DFT results

Calculations on CdPb$_{3}$Se$_{4}$ (space group Pm$\bar{3}$m) with r2SCAN+rVV10 yield a net magnetic moment of 0.00 μB/atom.
With r2SCAN, we obtain for GeNi$_{2}$P (space group Pbcm) a net magnetic moment of 0.00 μB/atom.
Calculations on As$_{7}$In$_{8}$Sb (space group F$\bar{4}$3m) with r2SCAN+rVV10 yield a net magnetic moment of 0.00 μB/atom.
With r2SCAN+U, we obtain for Cu$_{3}$Fe$_{4}$LaO$_{12}$ (space group Im$\bar{3}$) a net magnetic moment of 0.00 μB/atom.